DFT results

According to LAK ΔSCF on r2SCAN geometries, an In atom (with a share of the trapped electrons; neighbours O at 2.06, 2.06 and 2.09 Å; nearest metal In at 3.23 Å; 2.96 Å from the defect) at interstitial H (charge -1; as a hydroxyl; nearest metals In at 2.6 Å, In at 2.6 Å, In at 2.8 Å, In at 2.9 Å and In at 3.0 Å) in In$_{2}$O$_{3}$ in the amorphous phase (remark: not checked against measurements; a learned potential made the glass; it may ionize in a larger cell; metals trap two of the electrons, and in HSE06 such forms are almost never as stable as charge +1; includes a lasting rearrangement of the glass; without the cell's charged background, about 0.2 eV higher per unit of positive charge) has a core-electron binding energy shift ΔCEBE of In 3d from the In mean in the defect-free film of -0.84 eV.
At the rev-vdW-DF2//r2SCAN+rVV10 level, the etch step F2(g) → 2 F (together on a further Si), with the surface's Si-Si and Si-H parted (the first reaction of F2 near the Si-Si dimer bond of (*Si)2(*SiH)SiF) on Si(100)-(2×1):H with one H on each dimer atom (periodic surface cell, 1.18 nm² in area) (remark: not checked against measurements) shows an initial-state adsorption energy E$_{ads}$ (negative values indicate binding) of -0.12 eV.
At the rev-vdW-DF2 level, SiH$_{2}$F$_{2}$* → SiHF$_{2}$* + H* on the Si-terminated NbSi$_{2}$(10$\bar{1}$2) surface (remark: this method missed its lab check) shows a forward barrier E$_{a}$,fwd, referenced to the adsorbed reactant of 0.07 eV and a transition-state energy relative to the gas-phase reactant of -0.78 eV.
At the r2SCAN ΔSCF on r2SCAN+rVV10 geometries level, a Ti atom (bonded to 4 F, and to 3 O of the surface) of intact adsorbed TiF4 on a-Al$_{2}$O$_{3}$ (7.2 OH/nm²) (surface coverage 0.90 nm⁻²) (remark: not checked against measurements; one small patch, and a learned potential made the glass; the surface is metastable, as it has a lower form; partly dissociated, with a bond stretched by over 18%; a bond of the surface opens; less sure, as electrons probably drifted into a level that the hole pulls down; less sure for a transition metal in a compound) shows a Ti 2p3/2 core-level shift with respect to Ti bound to 4 F atoms in gaseous TiF$_{4}$ of -3.27 eV and a final-state relaxation contribution to the Ti 2p3/2 chemical shift from titanium bonded to 4 fluorine atoms in the free TiF$_{4}$ molecule of -2.17 eV.
According to PBEsol on r2SCAN+rVV10 geometries, a free-standing (110) film of 6 cation layers cut from tetragonal (P42/nmc) HfO2 (indexed on a 3.6 × 3.6 × 5.2 Å cell, at -3% biaxial strain, bare) (remark: not checked against measurements) has an energy of the equally strained parent crystal relative to the unstrained bulk monoclinic (P21/c) phase of 225.4 meV per cation.
According to PBE0-D3(BJ)//ωB97X-D3(BJ), the gas-phase dissociation CHCl=CHCl → CHCl + CHCl (parent molecule: (Z)-1,2-dichloroethylene) (remark: not checked against measurements; a ground state's spin is unsure) has a BDE(0 K) of 6.86 eV.
According to transition-state theory on optB88-vdW//r2SCAN+rVV10, the reaction [C2H3O2]* + Hf(NEtMe)4 → NEtMe* + [C2H3O2]Hf(NEtMe)3* (Hf(NEtMe)4 = tetrakis(ethylmethylamido)hafnium) at a full inhibitor layer of acetic acid (bound by AcOH → C2H3O2* + ½ H2; 6.7 per nm²), less one molecule per cell, on bare Cu(111) surface (10 Pa gas pressure, 1.48 nm² cell) (remark: not checked against measurements; a product has no bond to the surface, and might desorb; an unconfirmed saddle; with estimated vibrations) has a base-10 logarithm of the per-site net rate in s⁻¹ at 150 °C, assuming no competing reactions of -12.0, a base-10 logarithm of the per-site net rate in s⁻¹ at 250 °C, assuming no competing reactions of -10.5 and a base-10 logarithm of the per-site net rate in s⁻¹ at 350 °C, assuming no competing reactions of -9.5.
According to r2SCAN-D4//ωB97X-D3(BJ), the gas-phase ion-pair formation e⁻ + InMe(NEt2) → InMe⁻ + NEt2⁺ (rearranged) + e⁻ (remark: not checked against measurements) has a 0 K thermochemical limit for the reaction of 6.01 eV.
At the r2SCAN+rVV10 level, monoclinic (P21/c) Hf0.5Zr0.5O2 with Ga on 6.25% of the cation sites and compensating vacancies on 1.56% of the O sites (clamped to the polar phase's (111) plane at -1% biaxial strain, in its own lowest orientation, one quasi-random Hf15Zr15Ga2O63 cell) (remark: the monoclinic phase is strongly distorted) shows a mass density of 7.823 g/cm3 and an effective frequency of the polar lattice vibrations of 275 cm-1.
According to r2SCAN with semicore states, an O atom (bonded to 1 In and 2 Zn at 1.89 to 2.08 Å) in amorphous InGaZnO_x (In/Ga/Zn molar ratio 2/1/2) (sample 1, generated by quenching, no defect introduced) (remark: such values missed their lab check; a learned potential made the glass) has a nuclear quadrupole coupling constant C_Q of ¹⁷O of 4.54 MHz.
According to PBEsol ΔSCF on r2SCAN+rVV10 geometries, a W atom (bonded to 5 Cl, and to Al of the surface) of intact adsorbed WCl5 on bare RuAl (110) substrate (surface coverage 1.00 nm⁻²) (remark: its lab check passed, but had no case like this; its calibration, in a metal, may not carry over; at best metastable, as a reacted form is lower; about the mean of a spin-split line; less sure for a transition metal in a compound) has a W 4f7/2 BE (vs. E$_{F}$, one-point calibration to experiment) of 32.17 eV.
At the r2SCAN level, an O atom (neighbours Zn at 1.96 Å (which has 4 O), In at 2.04 Å (6 O), In at 2.09 Å (6 O); 2.54 Å from the defect) at interstitial H (charge -1; as H on metal; nearest metals Ga at 1.7 Å, Zn at 1.8 Å, Ga at 2.5 Å, In at 2.9 Å and In at 3.2 Å) in InGaZnO$_{4}$ (amorphous, quench rate = 3 K/ps) (remark: not checked against measurements; a learned potential made the glass; usually not the lowest form at this charge; without the cell's charged background, about 0.2 eV higher per unit of positive charge; with the core hole its sign may differ) shows an O 1s binding energy shift without final-state effects, relative to the O average in the defect-free film of -0.92 eV and an initial-state O 1s core-level binding energy shift relative to the same atom in the defect-free structure of -0.76 eV.
At the HSE06 on r2SCAN geometries level, an O atom (neighbours Zn at 1.93 Å (which has 4 O), Zn at 2.01 Å (4 O), In at 2.13 Å (6 O), Zn at 2.14 Å (4 O); H at 2.17 Å; 2.17 Å from the defect) with the most spin in its sphere at interstitial H (charge 0; as H on metal; nearest metals Zn at 1.6 Å, Zn at 1.7 Å, Zn at 1.9 Å, Zn at 3.2 Å and Zn at 3.2 Å) in amorphous In-Ga-Zn oxide (In:Ga:Zn = 2:1:3) (remark: a learned potential made the glass; the structure isn't a minimum in HSE06; this form is never the stable one in HSE06) shows a ¹⁷O Fermi contact term of -52.0 MHz, a principal ¹⁷O hyperfine coupling constant of smallest magnitude of -17.0 MHz, a ¹⁷O hyperfine principal value (intermediate in magnitude) of -18.0 MHz and an oxygen-17 principal hyperfine parameter A of largest magnitude of -120 MHz.
At the r2SCAN level, polar orthorhombic HfO$_{2}$ (space group 29) with a cation-site Ti fraction of 12.5% (cell and ions relaxed to zero stress, single Hf$_{28}$Ti$_{4}$O$_{64}$ SQS cell) (remark: not checked against measurements) shows a mean optical dielectric constant of 4.97.
At the r2SCAN level, a Zn atom (neighbours O at 1.91, 1.93, 1.94 and 2.03 Å; nearest metal Zn at 2.91 Å; 4.03 Å from the defect) at interstitial H (charge 0; as H on metal; nearest metals Zn at 1.7 Å, Zn at 1.8 Å, Zn at 2.1 Å, Ga at 3.3 Å and Ga at 3.5 Å) in amorphous Ga-Zn oxide (Ga:Zn = 2:1) (remark: a learned potential made the glass; the isotropic part lacks core polarization; this form is never the stable one in HSE06) shows a ⁶⁷Zn isotropic hyperfine parameter A$_{iso}$ of -9.4 MHz, a smallest-magnitude ⁶⁷Zn A-tensor principal component of -7.3 MHz, a principal value of A(⁶⁷Zn) with the second-largest magnitude of -9.2 MHz and a largest-magnitude ⁶⁷Zn A-tensor principal component of -11.5 MHz.
At the RPBE//rev-vdW-DF2 level, CH$_{2}$CH_ad → C$_{2}$H$_{2}$_ad + H_ad on Al-terminated γ-TiAl (110) (remark: not checked against measurements) shows a surface reaction energy ΔE, each adsorbate in its own cell of -0.41 eV.